Calculated properties

At the HSE level, Ni3CdAl2 (P4/mmm) shows a calculated band gap of 0.0 eV.
At the r²SCAN level, Ag6Au2Bi (Immm) (strained +1.5% in shear between [100] and [001]) shows an energy relative to the unstrained cell of 0.488 meV/atom and a shear stress of 0.543 GPa.
At the HSE level, Bi2CaO6Ti (R3) (at 8 gigapascals) shows an onset of strong absorption (10 per μm) of 4.149 eV, a reflectance at 589 nm of 16.25 %, a refractive index at 589 nm of 2.351, an extinction coefficient at 589 nm of 0.000, a refractive index at 193 nm of 2.614 and an extinction coefficient at 193 nm of 1.463.
At the LDA level, Ag5Si (Amm2) (uniaxial [100] strain of +3%) shows a calculated band gap of 0.0 eV.
According to rSCAN, Hg2STe3Zn2 (R3m) (remark: doubtful: it includes the strain energy of another functional's geometry) has a formation energy of -0.3 eV per atom.
According to HSE, O6SnV2 (P-31m) (NSP calculation) has a density of states within about 0.4 eV of the Fermi level of 0.570 states/eV per atom.
At the r²SCAN level, CaO4P2 (I4/mmm) shows a formation energy of -1.7 eV per atom.
According to PET-OMat-S (machine-learned potential), Ga2STi4 (C2/m) has a bulk modulus of 116 GPa.
At the LDA level, As2La2O2TiZn (P-4m2) (uniaxial [100] strain of +0.75%) shows a density of states within about 0.2 eV of the Fermi level of 0.543 states/eV per atom.
According to LDA, Co2O6Sb (P-31m) has a magnetic moment of 0.1 μB per atom.
At the PBEsol+DMFT level, GaNb6Sn (Pm-3) (cell parameters taken from Nb6GaGe) shows a largest lasting moment of a d shell in the paramagnet of 0.170 μB, a largest instantaneous moment of a d shell of 1.733 μB and a mass enhancement of the quasiparticles of 1.127.
At the r²SCAN+rVV10 level, Cd2Ir3Ni3 (Pmmm) shows a volume of 14 Å³ per atom.
At the vdW-DF3-opt1 level, CI2Se4 (Pna21) (at 2 GPa) shows an electron effective mass of 0.36 electron masses.
At the r²SCAN level, AuPbZr (Pnma) (cell parameters taken from ZrAuSn) shows a mean distance to the nearest neighbour of 2.813 Å and a mean distance from the Pb site to its 10 nearest neighbours of 3.015 Å.
At the GGA-PBEsol level, Pb6PtSr (P4/mmm) shows a volume of 31 Å³ per atom.
According to r²SCAN, F6MgTc (R-3) (at 20 gigapascals) (remark: doubtful: two programs disagree under PBEsol) has a lattice constant a of 4.515 Å and a change in volume of -23.48 %.
According to PET-OMat-S (machine-learned potential), CdMgSeTe (Pmn21) (remark: without LO-TO splitting) has a highest zone-center phonon of 279 cm⁻¹.
At the PBEsol+SOC level, AlFe3 (Fm-3m) (uniaxial [111] strain of -2.4%) shows a density of states within about 0.2 eV of the Fermi level of 0.914 states/eV per atom, a largest spin moment on one atom of 2.270 μB and a largest orbital moment on one atom, in size of 0.055 μB. Experiment gives unstrained AlFe3 (Fm-3m) an ordered moment of 1.46 μB (for Fe, Fe II site, average).
According to GGA-PBEsol, CaO8Se2Tl2 (R-3m) has an elastic constant C44 of 7.87 GPa.
According to HSE, In3AlP3As (Pm) (on the lattice of In3AlP3Sb) has a calculated smallest direct gap of 1.033 eV.
At the PET-OMAD-S (machine-learned potential) level, N8Si5Zr (I-4) shows a lowest optical phonon at the zone centre (negative if imaginary) of 71.28 cm⁻¹.
At the r²SCAN level, BaLa2Se3 (P-3m1) (remark: without LO-TO splitting) shows a highest zone-center phonon of 178 cm⁻¹.
At the LDA level, AsCsO2 (P3121) (remark: doubtful: the cell is unstable against strain in DFT) shows a shear modulus (Hill average) of 11.56 GPa, a Young's modulus (Hill average) of 30.60 GPa, an elastic constant C11 of 40.79 GPa, an elastic constant C12 of 33.15 GPa, an elastic constant C13 of 10.45 GPa and an elastic constant C33 of 69.66 GPa.
At the HSE level, Nb5Si3 (I4/mcm) (-3.6% (110) biaxial strain, out-of-plane dimension fixed) shows a density of states within about 0.4 eV of the Fermi level of 0.311 states/eV per atom.
According to PET-OMAD-S (machine-learned potential), Zr6GeSi (P-6m2) has a formation energy of -0.4 eV per atom.
At the HSE level, Ba2Cl6Sr (P-62m) shows a calculated band gap of 5.7 eV.
According to GGA-PBEsol, PbZrO3 (R3c) has a calculated band gap of 2.9 eV.
According to SevenNet-0 (machine-learned potential), Ti2Zr2O (P4/mmm) has a shear modulus (Hill average) of 52.58 GPa, a Young's modulus (Hill average) of 141.6 GPa, an elastic constant C11 of 238.0 GPa, an elastic constant C12 of 96.43 GPa, an elastic constant C13 of 113.1 GPa and an elastic constant C33 of 265.8 GPa.
At the r²SCAN level, B6CrNbTa4 (P2/m) shows an elastic Debye temperature of 564.5 K.
At the HSE level, As2O8PbTi (C2/m) shows a density of 5.163 g/cm³, a mean distance to the nearest neighbour of 1.773 Å, a lattice constant a of 8.366 Å, a lattice constant b of 5.466 Å, a lattice constant c of 7.500 Å and a β of the conventional cell of 92.17 °.
According to r²SCAN, ScAgSe2 (P-3m1) (+0.75% biaxial strain in the (10-10) plane) (remark: doubtful) has an electron effective mass of 0.57 electron masses.
At the r²SCANh level, AlBiSeTe3Zn (P1) shows a calculated smallest direct gap of 1.588 eV.